DFT results

With SCAN, we obtain for Ni₂B (P6₃/mmc, hexagonal) an electronic density of states near the Fermi level (within about 0.2 eV) of 0.595 states/eV per atom.

Calculations on HfAuZn₂ (F4̄3m, cubic) (in the HfPdZn₂ lattice) with optB86b-vdW yield an electronic density of states near the Fermi level (within about 0.2 eV) of 0.323 states/eV per atom and an average Fermi velocity of 7.133 10⁵ m/s.

Calculations on Mo₂Ag₂Cu (I4mm, tetragonal) (ε_[001] = +0.8%, uniaxial) with revTPSS yield an electronic density of states near the Fermi level (within about 0.2 eV) of 0.704 states/eV per atom.

Calculations on LaCuAs2 (R-3m) with GGA-PBEsol yield an electronic density of states near the Fermi level (within about 0.2 eV) of 0.502 states/eV per atom, a C11 of 116.9 GPa, a C12 of 102.4 GPa, a C13 of 43.96 GPa, a C33 of 159.8 GPa and a C44 of -2.02 GPa.

With LDA (VWN), we obtain for VAu₄ (I4/mmm, tetragonal) an electronic density of states near the Fermi level (within about 0.2 eV) of 0.650 states/eV per atom.

Calculations on FePtCoNi5 (P4/mmm) with GGA-PBEsol yield an electronic density of states near the Fermi level (within about 0.2 eV) of 1.143 states/eV per atom, a spin polarization ratio near the Fermi energy of -65.59 %, a G_VRH of 107.4 GPa, a VRH Young's modulus of 278.9 GPa, a C11 of 321.3 GPa and a C12 of 184.8 GPa.

With BEEF-vdW, we obtain for SrCa3Cu (Pm-3m) (on the lattice of SrCa3Pt) (remark: doubtful) an electronic density of states near the Fermi level (within about 0.2 eV) of 1.171 states/eV per atom.

With r2SCAN-L, we obtain for Mo₃SSe₃Te₂ (P3m1, trigonal) an electronic density of states near the Fermi level (within about 0.2 eV) of 0.344 states/eV per atom.

With GGA-PBEsol, we obtain for YScCTe (P6̄m2, hexagonal) an electronic density of states near the Fermi level (within about 0.2 eV) of 0.273 states/eV per atom, a G_VRH of 58.18 GPa, a VRH Young's modulus of 146.2 GPa, a C11 of 159.8 GPa, a C12 of 57.27 GPa and a C13 of 72.07 GPa.

Calculations on CaNiGa₆ (P4/mmm, tetragonal) (in the CaAuGa₆ lattice) with BLYP yield an electronic density of states near the Fermi level (within about 0.2 eV) of 0.387 states/eV per atom.

With SCAN, we obtain for TaWSe₂Te₂ (P3m1, trigonal) an electronic density of states near the Fermi level (within about 0.2 eV) of 0.496 states/eV per atom.

With SCAN+rVV10, we obtain for Mg₂GeSn (I4/mmm, tetragonal) an electronic density of states near the Fermi level (within about 0.2 eV) of 0.389 states/eV per atom and an average Fermi velocity of 12.25 10⁵ m/s.

Calculations on NbTiB₄ (P6/mmm, hexagonal) with GGA-PBEsol yield an electronic density of states near the Fermi level (within about 0.2 eV) of 0.237 states/eV per atom, a direction-averaged Drude plasma frequency of 6.741 eV, an intraband plasma frequency ω_p (E ∥ ab) of 6.750 eV, a Drude plasma energy ħω_p along the c axis of 6.723 eV, a directionally averaged resistivity–mean free path product of 8.783 10⁻¹⁶ Ω m² and a (ρλ)_ab of 8.771 10⁻¹⁶ Ω m².

With HSE06 hybrid DFT, we obtain for WRu₅ (P6̄2m, hexagonal) an electronic density of states near the Fermi level (within about 0.2 eV) of 0.603 states/eV per atom, a G_VRH of 219.0 GPa, a VRH Young's modulus of 545.5 GPa, a C11 of 634.8 GPa, a C12 of 223.0 GPa and a C13 of 190.9 GPa.

Calculations on SnGe₅ (P3m1, trigonal) (pressure: 6 GPa) with r2SCAN meta-GGA yield an electronic density of states near the Fermi level (within about 0.2 eV) of 0.020 states/eV per atom.

With DFT-LDA, we obtain for Cd₃Cu (Pmm2, orthorhombic) (in the Ag₃Cu lattice) an electronic density of states near the Fermi level (within about 0.2 eV) of 0.214 states/eV per atom, a direction-averaged Drude plasma frequency of 8.723 eV and a directionally averaged resistivity–mean free path product of 9.630 10⁻¹⁶ Ω m².

With HSE06 hybrid DFT, we obtain for RuCuP (F4̄3m, cubic) an electronic density of states near the Fermi level (within about 0.2 eV) of 0.373 states/eV per atom and an average Fermi velocity of 7.966 10⁵ m/s.

Calculations on Rh₂GaGe (Fm3̄m, cubic) (in the Co₂GaGe lattice) with GGA-PBEsol yield an electronic density of states near the Fermi level (within about 0.2 eV) of 0.808 states/eV per atom and an average Fermi velocity of 2.966 10⁵ m/s.

Calculations on Ti₃SbGa₂N₂ (P3m1, trigonal) with r2SCAN meta-GGA yield an electronic density of states near the Fermi level (within about 0.2 eV) of 0.452 states/eV per atom.

Calculations on NbRh₃Ga₂ (P4/mmm, tetragonal) (in the VRh₃Ga₂ lattice) with r2SCAN meta-GGA yield an electronic density of states near the Fermi level (within about 0.2 eV) of 0.295 states/eV per atom.

Calculations on MoRuP (P6̄2m, hexagonal) (in the ZrRuP lattice) with HSE06 hybrid DFT yield an electronic density of states near the Fermi level (within about 0.2 eV) of 0.665 states/eV per atom.

Calculations on PdAuAgCu (P4mm, tetragonal) with HSE06 hybrid DFT yield an electronic density of states near the Fermi level (within about 0.2 eV) of 0.216 states/eV per atom, an average Fermi velocity of 11.36 10⁵ m/s, a G_VRH of 35.92 GPa, a VRH Young's modulus of 98.67 GPa, a C11 of 176.4 GPa and a C12 of 89.96 GPa.

With DFT-LDA, we obtain for Mg₃Ga (Pm3̄m, cubic) an electronic density of states near the Fermi level (within about 0.2 eV) of 0.380 states/eV per atom and an average Fermi velocity of 10.34 10⁵ m/s.

Calculations on CaYCuAl (F4̄3m, cubic) with HSEsol yield an electronic density of states near the Fermi level (within about 0.2 eV) of 0.467 states/eV per atom, an average Fermi velocity of 5.882 10⁵ m/s, a G_VRH of 29.08 GPa, a VRH Young's modulus of 74.25 GPa, a C11 of 74.21 GPa and a C12 of 45.96 GPa.

With r2SCAN+rVV10, we obtain for Hf₂PtSe₄Te₂ (P3m1, trigonal) an electronic density of states near the Fermi level (within about 0.2 eV) of 0.104 states/eV per atom, a G_VRH of 23.00 GPa, a VRH Young's modulus of 56.48 GPa, a C11 of 117.6 GPa, a C12 of 28.11 GPa and a C13 of 12.27 GPa.

With r2SCAN+rVV10, we obtain for Co2C (Pnnm) (-2.4% uniaxial strain along [100]) an electronic density of states near the Fermi level (within about 0.2 eV) of 0.828 states/eV per atom, a strain energy E_s of 3.752 meV/atom and a uniaxial stress σ (positive in tension) of -5.575 GPa.

With WC, we obtain for MnTlSn (I4mm, tetragonal) an electronic density of states near the Fermi level (within about 0.2 eV) of 0.711 states/eV per atom, an average Fermi velocity of 4.943 10⁵ m/s, a spin polarization ratio near the Fermi energy of -35.84 % and a maximum site-projected spin moment of 3.386 μB.

With WC, we obtain for LaRhGa₅ (P4/mmm, tetragonal) an electronic density of states near the Fermi level (within about 0.2 eV) of 0.318 states/eV per atom.

With LAK, we obtain for SrAg₅ (P6/mmm, hexagonal) (-3% (112̄0) biaxial strain) an electronic density of states near the Fermi level (within about 0.2 eV) of 0.406 states/eV per atom.

With MS0, we obtain for Nb₃IrNi₂ (P4/mmm, tetragonal) (in the Nb₃IrPt₂ lattice) an electronic density of states near the Fermi level (within about 0.2 eV) of 0.953 states/eV per atom.

With GGA-PBEsol, we obtain for Ca3Mg3In2 (P-62m) (remark: doubtful) an electronic density of states near the Fermi level (within about 0.2 eV) of 0.556 states/eV per atom.

With optB86b-vdW+SOC, we obtain for TiIrCoAl (F4̄3m, cubic) an electronic density of states near the Fermi level (within about 0.2 eV) of 0.401 states/eV per atom, a maximum site-projected spin moment of 0.920 μB and a maximum absolute local orbital moment of 0.013 μB.